{"formula": "monoclinic Ga₂Cu₂TeS₃", "sg": "C2", "case": "T = 300 K", "xc": "r2SCAN", "50% thermal conductivity accumulation frequency at 100 nm grain size [cm-1]": 49, "90% thermal conductivity accumulation frequency at 100 nm grain size [cm-1]": 112}
{"formula": "monoclinic ZnSr₂SbP", "sg": "P2₁/m", "case": "T = 600 K", "xc": "r²SCAN+rVV10", "50% thermal conductivity accumulation frequency at 100 nm grain size [cm-1]": 49, "90% thermal conductivity accumulation frequency at 100 nm grain size [cm-1]": 109}
{"formula": "brownmillerite Fe₂Sr₂O₅", "sg": "Ima2", "case": "T = 300 K", "xc": "r²SCAN+U", "50% thermal conductivity accumulation frequency at 100 nm grain size [cm-1]": 63, "90% thermal conductivity accumulation frequency at 100 nm grain size [cm-1]": 423}
{"formula": "monoclinic ZnLi₂GeS₄", "sg": "Pc", "case": "T = 300 K", "xc": "r2SCAN", "50% thermal conductivity accumulation frequency at 100 nm grain size [cm-1]": 58, "90% thermal conductivity accumulation frequency at 100 nm grain size [cm-1]": 116}
{"formula": "monoclinic IrCaSr₂O₆", "sg": "P2₁/c", "case": "T = 600 K", "xc": "r2SCAN", "50% thermal conductivity accumulation frequency at 100 nm grain size [cm-1]": 58, "90% thermal conductivity accumulation frequency at 100 nm grain size [cm-1]": 145}
{"formula": "monoclinic AlTe", "sg": "C2/m", "case": "T = 300 K", "xc": "r²SCAN+rVV10", "50% thermal conductivity accumulation frequency at 100 nm grain size [cm-1]": 52, "90% thermal conductivity accumulation frequency at 100 nm grain size [cm-1]": 91}
{"formula": "BaSr2CuF8", "sg": "P-1", "case": "at 300 K", "xc": "r2SCAN", "50% thermal conductivity accumulation frequency at 100 nm grain size [cm-1]": 50, "90% thermal conductivity accumulation frequency at 100 nm grain size [cm-1]": 196}
{"formula": "Ca2YNbO6", "sg": "P21/c", "case": "at 300 K", "xc": "r2SCAN", "50% thermal conductivity accumulation frequency at 100 nm grain size [cm-1]": 84, "90% thermal conductivity accumulation frequency at 100 nm grain size [cm-1]": 272}
{"formula": "rhombohedral ULi₆O₆", "sg": "R3̄m", "case": "T = 600 K", "xc": "r2SCAN", "50% thermal conductivity accumulation frequency at 100 nm grain size [cm-1]": 78, "90% thermal conductivity accumulation frequency at 100 nm grain size [cm-1]": 259}
{"formula": "KErW2O8", "sg": "C2/c", "case": "at 300 K", "xc": "r2SCAN", "50% thermal conductivity accumulation frequency at 100 nm grain size [cm-1]": 64, "90% thermal conductivity accumulation frequency at 100 nm grain size [cm-1]": 352}
{"formula": "rhombohedral RhScBa₃O₆", "sg": "R3̄c", "case": "T = 600 K", "xc": "r2SCAN", "50% thermal conductivity accumulation frequency at 100 nm grain size [cm-1]": 76, "90% thermal conductivity accumulation frequency at 100 nm grain size [cm-1]": 278}
{"formula": "8H-TaCrBa₂O₆", "case": "T = 300 K", "xc": "r²SCAN+U", "50% thermal conductivity accumulation frequency at 100 nm grain size [cm-1]": 75, "90% thermal conductivity accumulation frequency at 100 nm grain size [cm-1]": 311}